Computed values

According to DFT-r2SCAN, SrIr<sub>4</sub>Al<sub>2</sub>Si<sub>2</sub> (space group P4/nmm) has a theoretical band gap of 0.00 eV. According to DFT-r2SCAN, Hf<sub>5</sub>Si<sub>3</sub>(11-22) surface (space group P6<sub>3</sub>/mcm) has a surface energy of 2.03 J/m2. At the DFT-r2SCAN level, Cr23C6-type Fe<sub>23</sub>B<sub>6</sub>(111) surface (space group Fm-3m) shows an adsorption energy of N by r2SCAN of -1.22 eV. According to r2SCAN+rVV10, RbAg<sub>2</sub>I<sub>3</sub> (space group Pnma) has a bulk modulus of 14 GPa. At the DFT-r2SCAN level, a neutral Cd vacancy (V<sub>Cd</sub>) in chalcopyrite CdGeAs<sub>2</sub> (space group I-42d) shows a change of the net moment by a vacancy of 0.00 μB. According to r2SCAN+rVV10, AgMgAlS<sub>3</sub> (space group C222<sub>1</sub>) has a density of 3.27 g/cm³, an energy above competing phases of 73 meV/atom and a cohesive energy of 4.09 eV/atom. At the DFT-r2SCAN level, Nd<sub>4</sub>SmTbTa<sub>2</sub>N<sub>8</sub> (space group C2/m) shows a density of 9.77 g/cm³, an energy above competing phases of 55 meV/atom and a states at Fermi level of 0.24 per eV per atom. According to DFT-r2SCAN, CaAs<sub>2</sub>O<sub>6</sub> (space group P6<sub>3</sub>/mcm) has a density of 4.57 g/cm³, an energy above competing phases of 6 meV/atom and a cohesive energy of 4.69 eV/atom. According to RPA, on RPBE's structures, ThHfPd<sub>6</sub>(0001) surface (space group P6<sub>3</sub>/mmc) (sites: 2) has an adsorption energy of H in the RPA of -0.68 eV, an adsorption energy of CO in the RPA of -0.69 eV and an adsorption energy of H less that of CO in the RPA of 0.01 eV. According to HSE06+D3, K<sub>2</sub>AlAsS (space group Pbam) has a theoretical least direct gap of 2.64 eV, a theoretical band gap with spin-orbit coupling of 2.64 eV, a density of 2.64 g/cm³ and an energy above competing phases of 28 meV/atom. According to DFT-r2SCAN, ordered Ga<sub>1.5</sub>Al<sub>0.5</sub>O<sub>3</sub> (space group R-3) has a formation energy of -2.37 eV/atom. At the DFT-HSE06 level, Hf<sub>7</sub>Pt<sub>8</sub>Sn<sub>4</sub>Sb<sub>4</sub> (space group I-4m2) shows a theoretical band gap of 1.29 eV.